Computed values

Within scattering in proportion to the density of states in r²SCAN, rhombohedral BiLiTe₂ (R3̄m) (temperature: 300, doping: 19) is found to have a Seebeck coefficient at 300 K and an electron concentration of 10¹⁹ cm⁻³ (scattering rate proportional to the DOS) of -167 uV/K and a Seebeck coefficient α at nh = 10¹⁹ cm⁻³ and T = 300 K with relaxation time τ ∝ 1/DOS of 326 uV/K.
Within scattering in proportion to the density of states in r²SCAN, tetragonal GaZnBS₄ (I4̄) (temperature: 300, doping: 19) is found to have a Seebeck coefficient at 300 K and an electron concentration of 10¹⁹ cm⁻³ (scattering rate proportional to the DOS) of -101 uV/K and a Seebeck coefficient α at nh = 10¹⁹ cm⁻³ and T = 300 K with relaxation time τ ∝ 1/DOS of 403 uV/K.
Within scattering in proportion to the density of states in r²SCAN with spin-orbit coupling, trigonal GaCaTeBr₃ (P3m1) (temperature: 300, doping: 19) is found to have a Seebeck coefficient at 300 K and an electron concentration of 10¹⁹ cm⁻³ (scattering rate proportional to the DOS) of -176 uV/K and a Seebeck coefficient α at nh = 10¹⁹ cm⁻³ and T = 300 K with relaxation time τ ∝ 1/DOS of 215 uV/K.
tetragonal beryllium phosphorus nitride (I4̄) (temperature: 300, doping: 19) was studied in scattering in proportion to the density of states in r²SCAN, where its Seebeck coefficient at 300 K and an electron concentration of 10¹⁹ cm⁻³ (scattering rate proportional to the DOS) equals -153 uV/K and its Seebeck coefficient α at nh = 10¹⁹ cm⁻³ and T = 300 K with relaxation time τ ∝ 1/DOS equals 523 uV/K.
tetragonal CuLi₃S₂ (P4̄m2) (temperature: 300, doping: 19) was studied in scattering in proportion to the density of states in r²SCAN, where its Seebeck coefficient at 300 K and an electron concentration of 10¹⁹ cm⁻³ (scattering rate proportional to the DOS) equals -121 uV/K and its Seebeck coefficient α at nh = 10¹⁹ cm⁻³ and T = 300 K with relaxation time τ ∝ 1/DOS equals 339 uV/K.
Within Boltzmann transport with scattering in proportion to the density of states (r²SCAN's bands fitted to HSE06's, with spin-orbit coupling), cubic TaAu₃Te₄ (P4̄3m) (temperature: 300, bands: hse06, doping: 19) is found to have a Seebeck coefficient at 300 K and an electron concentration of 10¹⁹ cm⁻³ (scattering rate proportional to the DOS) of -514 uV/K and a Seebeck coefficient α at nh = 10¹⁹ cm⁻³ and T = 300 K with relaxation time τ ∝ 1/DOS of 171 uV/K.
Within scattering in proportion to the density of states in r²SCAN with spin-orbit coupling, Pt2TeI2 (I-4m2) (temperature: 300, doping: 19) is found to have a Seebeck coefficient at 300 K and an electron concentration of 10¹⁹ cm⁻³ (scattering rate proportional to the DOS) of -188 uV/K and a Seebeck coefficient α at nh = 10¹⁹ cm⁻³ and T = 300 K with relaxation time τ ∝ 1/DOS of 422 uV/K.
tetragonal Au₂BrCl (I4₁md) (temperature: 300, doping: 19) was studied in scattering in proportion to the density of states in r²SCAN, where its Seebeck coefficient at 300 K and an electron concentration of 10¹⁹ cm⁻³ (scattering rate proportional to the DOS) equals -78 uV/K and its Seebeck coefficient α at nh = 10¹⁹ cm⁻³ and T = 300 K with relaxation time τ ∝ 1/DOS equals 231 uV/K.